Task: estimate the MACE-MPA-0 (machine-learned potential) result for HfV6P4 [P-6m2].
Answer: formation energy -0.90 eV/atom

Q: What does DFT (PBEsol) give for ZrHf2SiC4 [R3m]?
A: The formation energy is -0.50 eV/atom.